Within GGA-PBE, a (100)-oriented surface of matlockite-type ClOPr (4.0 Å thick layer) is found to have an ionization potential (IP) of 4.36 eV.
A (11-20)-oriented surface of AlAsInP [R3m, #160] (6.1 Å thick layer) was studied in HSE, where its ionization potential (IP) equals 5.72 eV.
A (0001)-oriented surface of low quartz (O2Si) (9.1 Å thick layer) was studied in RPBE, where its ionization potential (IP) equals 8.02 eV. Experiment gives O2Si (amorphous) an ionisation energy of 9.4 eV.
The (110) surface of YSc2N3 [I4/mmm] (4.6 Å film) was studied in r²SCAN, where its ionization potential (IP) equals 3.04 eV.